{"formula": "AsS2", "sg": "No. 4", "xc": "r²SCAN+rVV10", "electron effective mass for density of states calculations [m_e]": 0.92, "Nc at 300 K [cm⁻³]": 2.2e+19, "splitting between the lowest and second-lowest conduction bands [eV]": 0.35, "effective mass (holes) [m_e]": 0.96, "DOS effective mass m*_DOS (holes) [m_e]": 1.3, "effective density of states for holes at T = 300 K [cm⁻³]": 3.6e+19}